rVV10 gives Sc3B4N7 in Cm (at 2 GPa) a reciprocal of the direction-averaged inverse hole effective mass of 0.946 m0.
mBJ predicts that YLaO3 in No. 12 (-1% (001) biaxial strain) (remark: doubtful) has a reciprocal of the direction-averaged inverse hole effective mass of 2.323 m0.